DFT results

According to DFT-HSE06, CoPdNi2 (R3m) has an E_form of -0.03 eV atom⁻¹.
According to BEEF-vdW, Hf4S5Se3 (Pm) has an E_form of -1.53 eV atom⁻¹.
At the DFT-r2SCAN level, KAg2AlF6 (Fm-3m) shows an E_form of -2.53 eV atom⁻¹.
According to DFT-PBEsol, In4NP2As (Cm) has an E_form of -0.05 eV atom⁻¹.
According to DFT-HSE06, NaCu2PSeS3 (Cm) has an E_form of -0.57 eV atom⁻¹.
According to TPSS, TaW2Si6 (C222) (remark: doubtful: it includes the strain energy of another functional's geometry) has an E_form of -0.41 eV atom⁻¹.
According to SCAN, TaNbWMo (F-43m) (remark: doubtful: it includes the strain energy of another functional's geometry) has an E_form of -0.12 eV atom⁻¹.
According to DFT-PBEsol, Sr4TeSe3 (Pmmm) has an E_form of -1.98 eV atom⁻¹.
According to DFT-r2SCAN, Ti2VSi2Ge (Cmmm) has an E_form of -0.42 eV atom⁻¹.
At the AM05 level, BaAu3Si (R3m) shows an E_form of -0.53 eV atom⁻¹.
At the DFT-PBEsol level, CsRbY2Se4 (P-6m2) shows an E_form of -1.76 eV atom⁻¹.
According to DFT-r2SCAN, KTlTe2 (I4/mcm) has an E_form of -0.67 eV atom⁻¹.